DFT-LDA run on trigonal TiMo₂ReS₈ [P3m1] (remark: doubtful) finished: N(E) within ~0.4 eV of E_F = 0.309 states/eV per atom, spin polarisation near the Fermi level = 11.05 %